Calculated properties

## Ag₃SO₄F (P4̄3m, cubic)
SevenNet-0 (machine-learned potential) results
formation energy per atom: -0.91 eV per atom

## ZrRuCu₂ (P4/mmm, tetragonal)
vdW-DF-cx results
formation energy per atom: -0.21 eV per atom

## FeMoAl (P3̄m1, trigonal)
r2SCAN results
remark: not the ground state
formation energy per atom: -0.07 eV per atom

## ordered Mo₀.₇₅W₀.₂₅C (Cm, monoclinic)
PET-OMat-S (machine-learned potential) results
formation energy per atom: 0.24 eV per atom

## HfNi₅Al₄ (P4/mmm, tetragonal)
HSE06 results
formation energy per atom: -0.63 eV per atom

## wolframite-type ScTaO₄
MS-PBEl results
formation energy per atom: -3.14 eV per atom

## HgCdSSe (P6₃mc, hexagonal)
BEEF-vdW results
formation energy per atom: -0.34 eV per atom

## Ta3ZrC4 (Pmmm)
PBEsol results
formation energy per atom: -0.76 eV per atom

## SrCa₅Se₆ (C2/m, monoclinic)
PBEsol results
formation energy per atom: -2.05 eV per atom

## La₄Y₂O₉ (P3m1, trigonal)
HSE06 results
remark: doubtful: it includes the strain energy of another functional's geometry
formation energy per atom: -3.54 eV per atom

## NbMo₂Al (Ama2, orthorhombic)
r2SCAN results
formation energy per atom: -0.27 eV per atom

## TiTaMoAl (F-43m)
PET-OMAD-S (machine-learned potential) results
formation energy per atom: -0.20 eV per atom